Compound & Space group & System & Theory & Remark & Result \\
\hline
Sc4Ba3O9 & R-3 & - & r²SCAN & - & volume 14.4 Å^3/atom \\
ordered ZnS0.2Se0.4Te0.4 & R3m & - & r²SCAN & - & volume 24.4 Å^3/atom \\
MnRuSn4 & I422 & - & r²SCAN & - & volume 20.0 Å^3/atom \\
ordered K0.25Rb0.75F2 & Immm & - & r2SCAN+D3(BJ)-ATM & doubtful: the cell and its end members may not have kept one structure & RbF2–KF2 mixing energy (I4/mmm endmembers as reference) 3.596 meV per atom \\
ordered Ac2Se1.5S0.5Te & Cm & - & HSE06 & - & Ac2S2Te–Ac2Se2Te mixing energy (P-3m1 endmembers as reference) 6.037 meV per atom; directionally averaged hole effective mass (harmonic mean) 0.439 m_e \\
Mn2P & I4/mcm & - & PBEsol & - & density of states within about 0.2 eV of the Fermi energy 1.188 states/eV per atom; shear modulus (VRH average) 102.0 GPa; VRH-averaged elastic modulus E 271.5 GPa; second-order elastic constant C11 452.2 GPa; second-order elastic constant C12 234.9 GPa; second-order elastic constant C13 198.9 GPa \\
CsLiPtF6 & P312 & on the lattice of RbLiPtF6 & HSE06 & - & computed VBM–CBM gap 4.93 eV \\
ordered Cd0.5Hg0.5Te0.5Se0.5 & Cm & constrained to the MgHgTeSe lattice & PBEsol & - & lowest Γ-point phonon frequency excluding acoustic modes (imaginary reported as negative) 17.90 cm⁻¹ \\
AlGaSb2 & R3m & 1 + 1 superlattice & PET-MAD-S 1.6 (machine-learned potential) & - & volume 29.2 Å^3/atom \\
KHg2InSe4 & I222 & - & RS-DDH & - & computed VBM–CBM gap 2.43 eV \\
cubic MgRbCl3 & - & under biaxial strain of +0.5% in the (110) plane & PBEsol & without LO-TO splitting & ω_max(Γ) 275 cm⁻¹ \\
WV3Ta2 & R-3m & - & SevenNet-0 (machine-learned potential) & - & shear modulus (VRH average) 47.10 GPa; VRH-averaged elastic modulus E 132.4 GPa; second-order elastic constant C11 297.1 GPa; second-order elastic constant C12 196.1 GPa; second-order elastic constant C13 203.7 GPa; second-order elastic constant C33 304.8 GPa \\
NiTa & P4/nmm & under biaxial strain of -0.75% in the (001) plane & PET-MAD-S 1.6 (machine-learned potential) & - & volume 14.1 Å^3/atom \\
SrTiF6 & R-3m & -2.25% biaxial strain in the (0001) plane & HSE06+BSE & - & Eb (lowest direct exciton) 2.767 eV; photon energy of the first optically allowed exciton resonance 4.573 eV; refractive index at 589 nm including excitonic effects 1.675 \\
brownmillerite In2Sr2O5 & - & uniaxially strained by +0.8% along [100] & PBEsol & - & strain energy per atom 0.313 meV per atom; uniaxial stress (tension positive) 0.815 GPa \\
NbTlBa2O6 & I4/m & - & HLE17 & - & electron effective mass m* 0.35 m_e \\
ZnHg2SeTe2 & Imm2 & uniaxially strained by -1.2% along [100] & SOGGA11 & without LO-TO splitting & ω_max(Γ) 171 cm⁻¹ \\
Zn3Se2S & Cmc21 & - & r²SCAN & - & formation energy -0.88 eV/atom \\
ordered Sn2.5Si0.5Pb2 & R3m & - & HISS & - & volume 35.1 Å^3/atom \\
CaSWO6 & P3 & - & DD-r2SCANH & - & computed VBM–CBM gap 5.75 eV \\
YSi2Ge2 & P-3m1 & - & MS2 & doubtful: it includes the strain energy of another functional's geometry & formation energy -0.10 eV/atom \\
Ga2BaO4 & I41/a & - & r²SCAN & - & formation energy -2.12 eV/atom \\
Rb2Li2ThO4 & C2/m & - & HSE06 & - & formation energy -2.32 eV/atom \\
MnAuCuGeSe4 & I-4 & - & PET-OMat-S (machine-learned potential) & - & formation energy -0.23 eV/atom \\
AlScSi & I4/mmm & - & PBEsol & - & formation energy -0.62 eV/atom \\
SnHf2 & I4/mcm & - & r²SCAN & - & basal-plane resistivity due to electron-phonon scattering at 300 K 53.75 μΩ-cm; ρc (phonon-limited, 300 K) 26.55 μΩ-cm; electron-phonon coupling strength λ 0.518; electron mean free path at 300 K 7.419 nm \\
InGa2AlSb4 & C2/m & - & r²SCAN & without LO-TO splitting & ω_max(Γ) 214 cm⁻¹ \\
Pb4GeS4Se & R3m & on the lattice of Pb4SnS4Se & r²SCAN & - & lowest Γ-point phonon frequency excluding acoustic modes (imaginary reported as negative) -68.01 cm⁻¹ \\
MnCr2Ta & F-43m & under biaxial strain of +1.2% in the (111) plane & PET-OMat-S (machine-learned potential) & without LO-TO splitting & ω_max(Γ) 277 cm⁻¹ \\
Rh7Ru & Fm-3m & constrained to the RuPt7 lattice & revTPSS & doubtful & density of states within about 0.2 eV of the Fermi energy 1.474 states/eV per atom \\
BiGa2Sr & P4/mmm & constrained to the SrSn2Bi lattice & r²SCAN & doubtful & mean Fermi speed 6.355 10⁵ m/s \\
Li2CdSnS4 & I-42m & -1.5% biaxial strain in the (001) plane & MACE-MPA-0+D3(BJ) (machine-learned potential) & - & strain energy per atom 1.625 meV per atom; mean in-plane stress (negative in compression) -0.808 GPa \\